Calculated properties

crystal & symmetry & case & functional & remark & result \\
\hline
trigonal LaAgCdAs$_{2}$ & P3m1 & - & DFT-PBEsol & - & wavenumber of the lowest-lying optical phonon at the Brillouin zone centre (negative if imaginary) 58.82 cm^-1; lattice thermal conductivity (κ$_{xx}$ + κ$_{yy}$ + κ$_{zz}$)/3 at room temperature 2.336 W m-1 K-1; lattice thermal conductivity κ$_{⊥}$ (normal to c) at room temperature 2.864 W m-1 K-1; c-axis lattice thermal conductivity at room temperature 1.279 W m-1 K-1; average κ$_{L}$ at room temperature (isotopically pure) 2.343 W m-1 K-1 \\
tetragonal Ti$_{2}$W & I4/mmm & (001) in-plane biaxial strain of +3% & r2SCAN+SOC & - & mean atomic volume 16.7 Å^3/atom \\
rhombohedral Ba$_{3}$In$_{4}$O$_{9}$ & R-3 & - & DFT-r2SCAN & without LO-TO splitting & highest-frequency Γ mode without LO–TO splitting 684 cm^-1 \\
trigonal KHf$_{2}$N$_{3}$ & P-3m1 & - & DFT-PBEsol & - & hole effective mass (harmonic mean over directions) 0.439 mₑ; shear modulus (VRH average) 88.94 GPa; E$_{Hill}$ 221.7 GPa; single-crystal elastic constant C11 352.9 GPa; single-crystal elastic constant C12 104.6 GPa \\
tetragonal Cu$_{2}$HgO$_{4}$ & I4$_{1}$/amd & - & DFT-r2SCAN & - & wavenumber of the lowest-lying optical phonon at the Brillouin zone centre (negative if imaginary) 15.07 cm^-1; lattice thermal conductivity (κ$_{xx}$ + κ$_{yy}$ + κ$_{zz}$)/3 at room temperature 6.690 W m-1 K-1; lattice thermal conductivity κ$_{⊥}$ (normal to c) at room temperature 9.890 W m-1 K-1; average κ$_{L}$ at room temperature (isotopically pure) 6.830 W m-1 K-1 \\
trigonal In$_{2}$NAs & P3m1 & - & DFT (LDA) & - & calculated bandgap 0.00 eV \\
trigonal Co$_{2}$Ge$_{2}$Si & P-3m1 & - & WC & - & mean atomic volume 13.0 Å^3/atom \\
monoclinic PbSbO$_{2}$Br & P2$_{1}$/m & - & SevenNet-0+D3(BJ) (machine-learned potential) & - & enthalpy of formation -1.34 eV per atom \\
MgHgTe2 & P3m1 & - & DFT-PBEsol & - & mean atomic volume 34.0 Å^3/atom \\
tetragonal Sr$_{3}$Al$_{2}$O$_{6}$ & I4/mmm & (001) in-plane biaxial strain of -0.8% & rigid-ion Morse (force field) & - & mean atomic volume 12.9 Å^3/atom \\
CoHgC4N4Se3S & P1 & - & DFT-PBEsol & doubtful & hole effective mass (harmonic mean over directions) 1.493 mₑ \\
Tl3BO3 & P63/m & - & DFT-HSE06 & - & calculated minimum direct energy gap 2.250 eV \\
monoclinic Ta$_{3}$Mo$_{2}$WB$_{6}$ & C2 & - & LAK & - & D(E) averaged from about 0.4 eV below to about 0.4 eV above E$_{F}$ 0.323 states/eV per atom \\
wolframite-type GaTaO$_{4}$ & P2/c & +1% uniaxial deformation along [100], cell otherwise fixed & HSE06+BSE & doubtful: the k-points may have missed a band edge, or a crossing of bands & E$_{b}$^exc of the direct-exciton ground state 0.563 eV \\
CdGaSbSe & R3m & - & PET-OMAD-S (machine-learned potential) & - & enthalpy of formation -0.34 eV per atom \\
orthorhombic BaSrAg$_{2}$Ga$_{6}$ & Amm2 & - & MACE-MPA-0 (machine-learned potential) & - & shear modulus (VRH average) 21.76 GPa; E$_{Hill}$ 56.09 GPa; maximum phonon frequency at Γ (simulation cell) 171.6 cm^-1; BaAgGa$_{3}$–SrAgGa$_{3}$ mixing energy (I4mm endmembers as reference) 1.993 meV atom⁻¹; ν (Hill average) 0.289; longitudinal sound velocity v$_{l}$ (polycrystalline) 3.430 km/s \\